{"formula": "IrAuS4", "sg": "P2/m", "xc": "PET-MAD-S 1.6 (machine-learned potential)", "formation energy [eV per atom]": -0.4}
{"formula": "C6H12N2S4Sn", "sg": "C2/c, monoclinic", "xc": "rVV10", "volume per atom [A^3/atom]": 12}